| Compound | System | Theory | Remark | Arrhenius activation energy E_a with the adsorbed state as initial state, T = 250 °C [eV] | Base-10 logarithm of the unimolecular rate constant from the adsorbed state in s⁻¹ at 250 °C | log10 of the rate constant of the reverse reaction in s⁻¹ at 250 °C | Base-10 logarithm of the reactive sticking coefficient, 250 °C |
|---|---|---|---|---|---|---|---|
| methylated amorphous SiO2 (a model of SiOCH), with 2.8 Si-CH3 and 1.4 OH per nm² | reaction [CO2]H* + RuO4 → [CO2]ORuO2(OH)* at a full inhibitor layer of HCOOH (bound by HCOOH + OH* → CHO2* + H2O; 1.4 per nm²), 1.45 nm² cell, gas at 10 Pa | transition-state theory on ωB97M-V//r²SCAN+rVV10 | not checked against measurements; one patch of a glass that a learned potential made; the slab may have a lower form; with estimated vibrations | 1.07 | 1.6 | -22.2 | -9.7 |